The (001) face of FeCo4Ni4 (I4/mmm) (slab thickness = 5.2 Å) was studied in HSE06 hybrid DFT (remark: doubtful: the run may have ended in a false, metastable or unconverged electronic or spin state), where its magnetic moment per atom equals 1.65 Bohr magnetons per atom.

Fe2Pt2Ni7 (C2/m) was studied in r2SCAN meta-GGA, where its magnetic moment per atom equals 1.07 Bohr magnetons per atom.

A 2D sheet of MnTe2 (P-3m1) (2L) was studied in HSEsol, where its magnetic moment per atom equals 1.03 Bohr magnetons per atom.

The (010) face of MnNi5 (Cmmm) (slab thickness = 20.9 Å) was studied in DFT-LDA, where its magnetic moment per atom equals 0.89 Bohr magnetons per atom.

Within HSE06 hybrid DFT, TlMnVCl6 (P312) is found to have a magnetic moment per atom of 0.78 Bohr magnetons per atom.

A (010)-oriented film of HfCo6Zn5 (thickness ≈ 12 Å, indexed as {110} in the underlying cubic cell, In substituted for the outermost Zn) was studied in WC (remark: doubtful), where its magnetic moment per atom equals 0.12 Bohr magnetons per atom.

fluorite NpO2 was studied in HSEsol, where its magnetic moment per atom equals 1.00 Bohr magnetons per atom.

Within HSE06 hybrid DFT, the (100) face of TaCo2Ni (I-4m2) (slab thickness = 7.2 Å) is found to have a magnetic moment per atom of 0.79 Bohr magnetons per atom.